Computed values

With transition-state theory on optB88-vdW//r²SCAN+rVV10, we obtain for the reaction BuSH → SBu* + H* (by S-H scission, opening one of the surface's Si-N bonds; BuSH = butanethiol) on (0001)-oriented β-Si3N4 surface exposing 6.0 Si-H sites/nm² and 6.0 NH sites/nm² (1.50 nm² cell, gas at 10 Pa) (remark: r2SCAN+rVV10 missed its lab check on sticking probabilities; a lower path may exist; the product can fall back, so it assumes a further step that takes 1 s; with estimated vibrations) a log10 of the site-normalized net reaction rate in s⁻¹ at 150 °C, with competing channels neglected of -20.6, a log10 of the site-normalized net reaction rate in s⁻¹ at 250 °C, with competing channels neglected of -19.3, a log10 of the site-normalized net reaction rate in s⁻¹ at 350 °C, with competing channels neglected of -18.5 and a log10 of the site-normalized net reaction rate in s⁻¹ at 450 °C, with competing channels neglected of -17.8.

With transition-state theory on rev-vdW-DF2//r²SCAN+rVV10, we obtain for the reaction HfCp(NMe2)3 → C11H22HfN3* + H* (by C-H scission; HfCp(NMe2)3 = (cyclopentadienyl)tris(dimethylamido)hafnium) at a full inhibitor layer of acetylacetone (enol) (bound by Hacac → C5H7O2* + ½ H2; 2.5 per nm²), less one molecule per cell, on bare Ru(0001) (1.57 nm² cell, gas at 10 Pa) (remark: not checked against measurements; assumes that the H is carried off; with estimated vibrations) a log10 of the site-normalized net reaction rate in s⁻¹ at 150 °C, with competing channels neglected of -1.7, a log10 of the site-normalized net reaction rate in s⁻¹ at 250 °C, with competing channels neglected of -2.7 and a log10 of the site-normalized net reaction rate in s⁻¹ at 350 °C, with competing channels neglected of -3.3.